Computed values

Task: estimate the DFT (r2SCAN) result for lanthanum lead antimonide (La5Pb3Sb) (P63/mcm).
Answer: volume-normalized absorption cross section of a small nanosphere in water (400–700 nm) 15 μm²/μm³ and volume-normalized absorption cross section of a small nanosphere in water (700–1350 nm) 5.7 μm²/μm³

Q: What does DFT (r2SCAN) give for vanadium gallium silicide (V5GaSi2) (I4/mcm)?
A: The volume-normalized absorption cross section of a small nanosphere in water (400–700 nm) is 13 μm²/μm³ and the volume-normalized absorption cross section of a small nanosphere in water (700–1350 nm) is 4.8 μm²/μm³.

Q: What does DFT (r2SCAN) give for intermetallic Sc4ZrIn3 (I4/mmm)?
A: The volume-normalized absorption cross section of a small nanosphere in water (400–700 nm) is 18 μm²/μm³ and the volume-normalized absorption cross section of a small nanosphere in water (700–1350 nm) is 5.9 μm²/μm³.

Q: What does r2SCAN+rVV10 give for Y3Se2S2 (C2/m)?
A: The volume-normalized absorption cross section of a small nanosphere in water (400–700 nm) is 2.7 μm²/μm³ and the volume-normalized absorption cross section of a small nanosphere in water (700–1350 nm) is 22 μm²/μm³.